First-principles data

We ran r²SCAN on the (02-21) face of Al3AuHf2 (R-3m, No. 166) and found that its work function is 4.11 eV.
When the (130) face of Ti2CaO4 (Cmcm, No. 63) is calculated with r²SCAN, the work function is 1.61 eV.
We ran r²SCAN on the (21-30) face of Ti5BSb3 (P63/mcm, No. 193) and found that its work function is 4.28 eV.
When the (15-1) face of Pd3Ni2 (C2/c, No. 15) is calculated with r²SCAN, the work function is 4.80 eV.
When the (110) surface of La3AlO (Pm-3m) is calculated with r²SCAN, the work function is 2.33 eV.
We ran r²SCAN on the (111) face of Pt3OsSc4 (P4/mmm, No. 123) and found that its work function is 3.83 eV.
When the (11-20) face of Nb2CaN3 (P63/mcm, No. 193) is calculated with r²SCAN, the work function is 3.04 eV.
We ran r²SCAN on the (11-2) surface of ThNiGe3 (P2/m) (no spin) and found that its work function is 3.98 eV.
When the (110) face of Sn3Fe2Mn (Cmmm, No. 65) is calculated with r²SCAN, the work function is 4.33 eV.
We ran r²SCAN on the (150) surface of MgHf2N3 (Immm) and found that its work function is 2.20 eV.
When the (131) face of SnAc3Se2 (C2/c, No. 15) is calculated with r2SCAN+rVV10, the work function is 2.80 eV.
We ran r2SCAN+rVV10 on the (01-18) face of In4LaCa3 (R-3m, No. 166) and found that its work function is 3.17 eV.
When the (102) face of CuSmSb2 (P4/nmm, No. 129) is calculated with r²SCAN, the work function is 4.05 eV.
We ran r²SCAN on the (101) surface of beta1-NiZn (P4/mmm) (no spin) and found that its work function is 4.85 eV.
In the lab, USi2 (phase not stated) shows a work function of 3 eV (thermionic emission). When the (10-11) face of β-USi2 is calculated with r²SCAN, the work function is 4.04 eV.
When the (30-2) face of Ti3Sc2Si4 (P21/c, No. 14) is calculated with r²SCAN, the work function is 3.87 eV.